Computed values

Au1 Ca1 (space group Cmcm), (111) surface plane
functional: DFT-r2SCAN
surface energy per unit area: 0.67 J m⁻²

Hf1 La1 N2 (space group R3̄m), (101̄4) surface plane
functional: DFT-r2SCAN
surface energy per unit area: 1.10 J m⁻²

NiGe2 (space group Cmce), (210) surface, no spin
functional: DFT-r2SCAN
surface energy per unit area: 0.85 J m⁻²

Cl4 Cu1 Nd1 (space group I4₁/a), (103) surface plane
functional: r²SCAN+rVV10
surface energy per unit area: 0.40 J m⁻²

As4 Au2 Tb1 Y3 (space group P6₃/mmc), (101̄0) surface plane
functional: DFT-r2SCAN
surface energy per unit area: 1.07 J m⁻²

MgHfO3 (space group R3c), (01-15) surface
functional: DFT-r2SCAN
surface energy per unit area: 1.90 J m⁻²

Cs1 N3 O2 Sc4 (space group R3̄m), (0001) surface plane
functional: r²SCAN+rVV10
remark: may be polar
surface energy per unit area: 1.95 J m⁻²

B5 Ba10 Cu1 N12 (space group P4₂/m), (001) surface plane
functional: DFT-r2SCAN
remark: perhaps lowered by a distortion
surface energy per unit area: 1.10 J m⁻²